DFT results

Crystal & Symmetry & System & Method & Remark & Result \\
\hline
CH$_3$CH$_2$OH* dissociation to CH$_3$CHOH* + H* on (CH$_3$)$_3$CN/Mo(110) with 2.9 (CH$_3$)$_3$CN species/nm² & - & surface cell area 1.75 nm² & RPBE//rev-vdW-DF2 & the reactant is unbound in this method, so this means little & activation barrier from the adsorbed reactant 1.07 eV \\
α-cristobalite SiO2(101) with 4.9 single silanols per nm² & - & band of the antisymmetric Si-O stretch of O bonded to two Si (one mode per cell) at the reacting site before the step O-SiMe3* + AlMe3 → O-AlMe2* + SiMe4 (earlier: SiMe3(NMe2) binds at O-H and loses NMe2 as HNMe2), 1.6 nm² cell & r2SCAN+rVV10 & - & mean length of the stretching bonds 1.626 Å; Cartesian force constant between the bond's two atoms (along the bond) 25.6 eV/Å² \\
initially bare amorphous HfO2, then modified (O replaced by 2 Cl: 0.8 per nm²) & - & recoil ejection of Hf from the surface, kick along the outward normal to the Hf atom, which has 5 Hf-O and 1 Hf-Cl bonds to the surface and lies 1.50 Å below the highest atom, 1.19 nm² cell at 0 K & HSE06 on r2SCAN geometries & not checked against measurements; a learned potential made the glass & frozen-atom removal energy (to take neutral Hf far away with every atom frozen) 23.86 eV \\
tantalum diboride & P6/mmm & In diffusion by exchange with a vacancy, replacing tantalum, with a tantalum-site vacancy as its partner & r2SCAN meta-GGA & - & Bader charge of In (at the transition state) 0.89 e; magnetic moment of In (at the transition state) 0.01 μB; relaxation volume (at the transition state) 9.0 Å³; shortest In-B distance (at the transition state) 2.32 Å; shortest In-Ta distance (at the transition state) 2.57 Å \\